First-principles data

Compound & Space group & Theory & Result \\
\hline
PbGe & R-3m & LDA & volume per atom 25.7 Å^3/atom \\
InAlSbBi & R3m & PBE & cell parameter a 4.613 Å; length of lattice vector c 22.55 Å; density 5.664 g/cc; ⟨d$_{NN}$⟩ 2.758 Å; shortest interatomic distance d$_{min}$ 2.691 Å \\